With r2SCAN+rVV10, we obtain for BaK2O2 (space group P-3m1) a lowest optical phonon frequency of 68 1/cm, a highest optical phonon frequency for q → 0 including the nonanalytic term of 409 1/cm and a K vibrational wavenumber (in phase with its own images) of 157 1/cm.
Calculations on Pb3CaBr8 (space group P-43m) with r2SCAN+rVV10 yield a lowest optical phonon frequency of 15 1/cm and a highest vibrational frequency of 193 1/cm.
With r2SCAN+rVV10, we obtain for HgB2S4 (space group P-1) a lowest optical phonon frequency of 51 1/cm and a total hyperbolic bandwidth of 114 1/cm.
With r2SCAN+rVV10, we obtain for PbBi2Te2Se2 (space group R-3m) a lowest optical phonon frequency of 28 1/cm and a highest optical phonon frequency for q → 0 including the nonanalytic term of 160 1/cm.
Calculations on BaSb2Se4 (space group P2_1/c) with r2SCAN+rVV10 yield a lowest optical phonon frequency of 23 1/cm and a highest optical phonon frequency for q → 0 including the nonanalytic term of 229 1/cm.
With r2SCAN+rVV10, we obtain for In2TlNaSe4 (space group I422) a lowest optical phonon frequency of 25 1/cm, a highest optical phonon frequency for q → 0 including the nonanalytic term of 238 1/cm and a Na vibrational wavenumber (in phase with its own images) of 82 1/cm.
With r2SCAN+rVV10, we obtain for lead disulfide (space group I4/mcm) a lowest optical phonon frequency of 43 1/cm and a highest optical phonon frequency for q → 0 including the nonanalytic term of 499 1/cm.
Calculations on Cu2Pd5Y2Lu7 (space group P4mm) with r2SCAN yield a lowest optical phonon frequency of 21 1/cm, a maximum phonon frequency ω_max at the Gamma point (no NAC) of 140 1/cm and an Y vibrational wavenumber (in phase with its own images) of 88 1/cm.
With r2SCAN, we obtain for lead metastannate (space group R-3) a lowest optical phonon frequency of 86 1/cm and a width of the negative-permittivity region between 30 and 330 cm⁻¹ of 4 1/cm.
With r2SCAN+rVV10, we obtain for HgC2N2O2 (space group R-3m) a lowest optical phonon frequency of 42 1/cm, a highest optical phonon frequency for q → 0 including the nonanalytic term of 2334 1/cm, a total hyperbolic bandwidth of 161 1/cm and a wavenumber of the lowest infrared-active vibration of 42 1/cm.
Calculations on lead monoselenide (space group Cmcm) with r2SCAN+rVV10 yield a lowest optical phonon frequency of 19 1/cm, a highest optical phonon frequency for q → 0 including the nonanalytic term of 170 1/cm and a total hyperbolic bandwidth of 133 1/cm.
With r2SCAN+rVV10, we obtain for Pd3Tl2Se4 (space group Fmmm) a lowest optical phonon frequency of 14 1/cm and a highest optical phonon frequency for q → 0 including the nonanalytic term of 251 1/cm.